First-principles data

Compound & Space group & Case & Theory & Result \\
\hline
ordered Hf$_{0.5}$Ti$_{0.5}$O$_{2}$ & Pnc2, #30 & neutral Hf vacancy, supercell size: 24 atoms & TM & net spin moment of the cell 4 μB; largest spin moment on one atom 0.579 μB \\
chromium copper nitride Cr$_{2}$CuN & Pmmn, #59 & - & DFT (PBEsol) & volume 9.9 Å³ per atom \\
CaLaPt4In2 & P-6m2 & (11-20) surface, 9.2 Å film & DFT (PBEsol) & work function 3.78 eV \\
zinc-blende beryllium monosulfide & F$\bar{4}$3m, #216 & Te substituting for Be, 1 out of 27 & HSE06 hybrid DFT & lattice constant a 4.915 Å; mean distance from the doped site to its 4 nearest neighbours 2.609 Å; change in volume per atom 3.927 % \\
calcium wolframate & C2/c, #15 & Re substituting for W, 1 out of 4 & r2SCAN+rVV10 & substitution energy 3.14 eV \\
V-Pt compound VPt$_{7}$ & I4/mmm, #139 & (100) surface, d$_{slab}$ = 9.7 Å & DFT-LDA & density of states within about 0.2 eV of the Fermi level 1.160 states/eV per atom; spin polarisation near the Fermi level 21.47 %; largest spin moment on one atom 1.347 μB \\
SrZnC$_{2}$N$_{4}$ & P2$_{1}$/m, #11 & Ge substituting for C (site 1 of 2), 1 out of 8 & SevenNet-l3i5 (machine-learned potential) & substitution energy 3.19 eV \\
Pd-Cu-In compound Pd$_{3}$CuIn$_{2}$ & P4/mmm, #123 & (110) surface, d$_{slab}$ = 9.2 Å & HSE06 hybrid DFT & work function 4.58 eV \\
Ba-Sr-Ag compound Ba$_{2}$SrAg & R3m, #160 & (11$\bar{2}$0) surface, d$_{slab}$ = 6.8 Å & HSE06 hybrid DFT & density of states within about 0.2 eV of the Fermi level 1.093 states/eV per atom \\
Mo-Fe compound MoFe$_{4}$ & I4/mmm, #139 & (001) surface, d$_{slab}$ = 14.5 Å & EAM (force field) & surface energy 1.61 J/m² \\
MgMn$_{2}$P$_{2}$O$_{8}$F$_{2}$ & P$\bar{1}$, #2 & neutral Mn vacancy (site 1 of 2), supercell size: 30 atoms & PBEsol+DMFT & largest lasting moment of a d shell in the paramagnet 2.977 μB; largest instantaneous moment of a d shell 3.141 μB \\
Ni-Au compound NiAu$_{8}$ & I4/mmm, #139 & (001) surface, d$_{slab}$ = 4.0 Å & EAM (force field) & surface energy 1.08 J/m² \\